Computed values

DFT (r2SCAN) predicts that a neutral H interstitial defect in cubic AlCu7 (space group Fm-3m) (32-atom cell) has a max. displacement of host atoms of 0.042 Å.
DFT (r2SCAN) predicts that neutral interstitial S in tetragonal Pd5SSc (space group P4/mmm) (28-atom cell) has a max. displacement of host atoms of 1.686 Å.
DFT (r2SCAN) gives neutral interstitial Ga in hexagonal GaHf2N (space group P63/mmc) (32-atom cell) a max. displacement of host atoms of 0.895 Å.
DFT (r2SCAN) predicts that neutral interstitial Cl in trigonal Cl6KNiRh (space group P312) (27-atom cell) has a max. displacement of host atoms of 0.215 Å.
DFT (r2SCAN) predicts that a neutral H interstitial defect in monoclinic BPd6 (space group C2/c) (42-atom cell) has a max. displacement of host atoms of 0.046 Å.
DFT (r2SCAN) gives neutral interstitial O in monoclinic F5FeH2K2O (space group C2/c) (44-atom cell) a max. displacement of host atoms of 0.705 Å.
DFT (r2SCAN) gives a neutral H interstitial defect in tetragonal Mg3RuSc4 (space group P4/mmm) (32-atom cell) a max. displacement of host atoms of 0.072 Å.
DFT (r2SCAN) predicts that a neutral O interstitial in In5Al3As4Sb4 (space group R3m) (48-atom cell) has a max. displacement of host atoms of 0.570 Å.
DFT (r2SCAN) predicts that a neutral O interstitial in Ag5Pb2O6 (space group P-31m) (39-atom cell) has a max. displacement of host atoms of 0.401 Å.
DFT (r2SCAN) gives neutral interstitial Rb in rhombohedral NbRb3Se3Te (space group R3m) (32-atom cell) a max. displacement of host atoms of 1.201 Å.
DFT (r2SCAN) predicts that neutral interstitial Rb in orthorhombic Mn3Rb2Se4 (space group Ibam) (36-atom cell) (remark: not the ground state) has a max. displacement of host atoms of 0.779 Å.
DFT (r2SCAN) gives neutral interstitial C in monoclinic C5HfNb2Ta2 (space group C2/m) (30-atom cell) a max. displacement of host atoms of 0.354 Å.
DFT (r2SCAN) gives neutral interstitial O in cubic CIn2OY6 (space group Fm-3m) (30-atom cell) a max. displacement of host atoms of 0.266 Å.
DFT (r2SCAN) gives a neutral Hg interstitial in MgCd6HgTe8 (space group P1) (32-atom cell) a max. displacement of host atoms of 0.169 Å.
DFT (r2SCAN) predicts that a neutral Li interstitial in Ga4N3P (space group Pmn21) (32-atom cell) has a max. displacement of host atoms of 0.166 Å.
DFT-PBEsol gives a neutral Cu interstitial defect in tetragonal Mg4RbSb3 (space group P4/mmm) (32-atom cell) a max. displacement of host atoms of 0.027 Å.